1. B2 LuMg [Pm$\bar{3}$m], crystal structure from r2SCAN: r²SCAN + SOC average carrier speed at the Fermi level 5.42 ×10⁵ m/s
2. Ca-Au-Cd compound CaAu$_4$Cd$_2$ [I4/mmm], crystal structure from r2SCAN: DFT-r2SCAN average carrier speed at the Fermi level 10.2 ×10⁵ m/s
3. BaMg2Sn2 [P4/nmm], r2SCAN structure: r²SCAN + SOC average carrier speed at the Fermi level 9.48 ×10⁵ m/s
4. C15 ScNi$_2$, crystal structure from r2SCAN: DFT-r2SCAN average carrier speed at the Fermi level 3.36 ×10⁵ m/s
5. Rb-Au-Sn compound Rb$_4$Au$_7$Sn$_2$ [R$\bar{3}$m], crystal structure from r2SCAN: DFT-HSE06 average carrier speed at the Fermi level 5.92 ×10⁵ m/s
6. Y-Ni-Ga compound YNiGa [Pnma], r2SCAN-relaxed structure, b < a < c: DFT-r2SCAN average carrier speed at the Fermi level 3.96 ×10⁵ m/s
7. CoPtO2 [R-3m], r2SCAN structure: LAK average carrier speed at the Fermi level 11.0 ×10⁵ m/s
8. La3Ni2B2N3 [I4/mmm], r2SCAN structure: DFT-r2SCAN average carrier speed at the Fermi level 5.38 ×10⁵ m/s
9. barium iridium germanide BaIrGe$_3$ [I4mm], crystal structure from r2SCAN: DFT-r2SCAN average carrier speed at the Fermi level 6.48 ×10⁵ m/s
10. Sc-Cd compound ScCd$_7$ [Cmcm], crystal structure from r2SCAN, cell edges a, c, b in order of increasing length: DFT-PBEsol average carrier speed at the Fermi level 6.31 ×10⁵ m/s
11. SrSnP [P4/nmm], r2SCAN structure: DFT-PBEsol (remark: without dispersion, so weakly bound layers or chains may lie too far apart) average carrier speed at the Fermi level 8.76 ×10⁵ m/s
12. TlCuSe2 [I-42d], r2SCAN structure: DFT-HSE06 (remark: its Fermi surface is small, so slight doping could change this greatly; it has a gap, or nearly one, in some functional, so may be no metal) average carrier speed at the Fermi level 5.00 ×10⁵ m/s
13. Lu2Ni2Al [Immm], r2SCAN structure, axes a < b < c: LAK average carrier speed at the Fermi level 5.42 ×10⁵ m/s
14. niobium nickel boride NbNiB [Cmcm], r²SCAN geometry, c < a < b setting: LAK average carrier speed at the Fermi level 3.78 ×10⁵ m/s
15. V3GeN [Cmcm], r2SCAN structure, axes a < c < b: r²SCAN + SOC (remark: a lower, magnetic state may exist) average carrier speed at the Fermi level 2.92 ×10⁵ m/s
16. nickel phosphide NiP$_3$ [Im$\bar{3}$], crystal structure from r2SCAN: LAK average carrier speed at the Fermi level 3.04 ×10⁵ m/s